Calculated properties

Q: What does r2SCAN give for neutral Vac_As in AsCa2Rh3 [No. 166] (calculated in a cell of 24 atoms)?
A: The average outward relaxation of the first-neighbor shell around the defect is 0.052 angstrom and the maximum displacement of a host atom from its unrelaxed position is 0.131 angstrom.

Task: estimate the PBEsol result for Te_Se in K2PbSSe [No. 2] (1/6 substitution) (remark: doubtful: it relaxed to a cell whose proportions differ from the given one's by over 8%).
Answer: calculated widest band gap in the vicinity of the Fermi level 1.185 eV and calculated energy gap between occupied and unoccupied states 1.185 eV

Q: What does r2SCAN give for a neutral Zn vacancy in Y2ZnMnO6 [C2/m] (40-atom cell)?
A: The average outward relaxation of the first-neighbor shell around the defect is 0.071 angstrom and the maximum displacement of a host atom from its unrelaxed position is 0.175 angstrom.

Task: estimate the PBEsol result for neutral Vac_Pd (site 1 of 3) in AuFe2Pd5 [No. 55] (vs. pure elements, 32 atoms/cell).
Answer: energy of formation 1.67 eV

Task: estimate the HSE06 result for a (11-20)-oriented surface of BaIrO6Sb [No. 149] (5.3 Å thin film) (remark: doubtful: it includes the strain energy of another functional's geometry).
Answer: surface energy per unit area 0.89 J m⁻²

Task: estimate the HSE06 result for Nb3Sn8Ta [No. 89].
Answer: density of states within about 0.4 eV of the Fermi energy 0.455 states/eV per atom, frequency of the highest optical mode at Γ in the computed cell 236.6 1/cm and E_mix (ref. TaSn2 and NbSn2, both I4/mcm) -1.314 meV/atom

Task: estimate the PBEsol result for Bi substituting for Sn (site 1 of 4) in SnSiGe2 [P3m1] (1 in 12).
Answer: substitution energy E_sub 0.97 eV

Q: What does r2SCAN give for a (110)-oriented film of BiRb3 (thickness ~10 Å, K replacing the outermost Rb atoms)?
A: The ionization energy is 2.83 eV.

Q: What does HISS give for a (100)-oriented surface of AgSr2 [No. 62] (8.8 Å thin film)?
A: The vacuum work function is 2.64 eV.

Task: estimate the r²SCAN+SOC result for the (110) surface of Nb2MoZn [P4/mmm] (4.6 Å film).
Answer: vacuum work function 4.68 eV

Task: estimate the r2SCAN result for the (100) surface of TiNi8 [I4/mmm] (11.1 Å film).
Answer: vacuum work function 4.57 eV

Q: What does HSE03 give for GeMoSi [No. 153] (remark: doubtful)?
A: The RI at 589 nm is 5.476 and the imaginary refractive index (589 nm) is 2.781.

Task: estimate the MEAM (force field) result for Ti4N3 [R-3m].
Answer: wavenumber of the lowest-lying optical phonon at the Brillouin zone centre (negative if imaginary) 133.9 1/cm

Task: estimate the WC result for the (110) surface of Sc2ZnGa [Fm-3m] (4.7 Å film) (remark: doubtful: it includes the strain energy of another functional's geometry).
Answer: surface energy per unit area 1.64 J m⁻²

Task: estimate the TPSS result for Fe substituting for Ta (site 2 of 2) in SrTa4O11 [P6322] (1 in 8).
Answer: net spin magnetic moment per cell 3 μ_B and largest local spin magnetic moment μ_spin 2.277 μ_B

Q: What does HISS give for a (110)-oriented surface of Co7Rh3 [No. 38] (7.8 Å thin film)?
A: The net spin moment is 1.69 μB per atom.

Task: estimate the HSE06 result for a (11-20)-oriented film of AlPSZn (thickness: approx. 13 Å, indexing: ordered cell).
Answer: calculated minimum direct energy gap 2.830 eV

Q: What does PBEsol give for a two-dimensional (2D) nanosheet of Ga2In6Se7Te (remark: doubtful)?
A: The electron affinity χ is 4.20 eV.

Task: estimate the PBEsol result for Ba_Rb in Ca2KRbSb2 [No. 99] (1/4 substitution) (remark: doubtful: the moment doesn't fit the electron count, so bands are partly filled on this k-mesh).
Answer: calculated widest band gap in the vicinity of the Fermi level 1.382 eV and calculated energy gap between occupied and unoccupied states 0.000 eV

Q: What does PBEsol give for Sr_Ba in Ba2O9Ti5 [No. 123] (1/4 substitution)?
A: The substitution energy E_sub is -0.02 eV.

Task: estimate the r2SCAN result for Cl8Cs3I4KTe2 [No. 115].
Answer: density 3.696 g/cc, mean NN distance 2.934 angstrom, lattice parameter a 7.903 angstrom, length of lattice vector c 10.68 angstrom, mean Cs–neighbor distance (12 nearest neighbors) 3.908 angstrom and mean K–neighbor distance (12 nearest neighbors) 3.881 angstrom

Q: What does HSE06 give for Li_Pd (site 3 of 3) in tetragonal PdS (1/16 substitution) (remark: doubtful: a missing or small moment may come from starting with too little spin, or none)?
A: The calculated energy gap between occupied and unoccupied states is 0.000 eV.

Task: estimate the r²SCAN+D3(BJ) result for As2Bi4Po6Se3 [No. 12].
Answer: formation energy -0.17 eV/atom

Task: estimate the HISS result for Zr3MnAl3Si2 [P-62m].
Answer: density of states within about 0.4 eV of the Fermi energy 0.315 states/eV per atom